Calculated properties

| Crystal | Symmetry | System | Method | Surface energy [J/m2] |
|---|---|---|---|---|
| U2Mo3Si4(010) slab | P21/c | top layer UMo, then Si | r2SCAN | 2.06 |
| Ho2Al(001) slab | Pnma | top layer Ho, then Al | r2SCAN | 1.33 |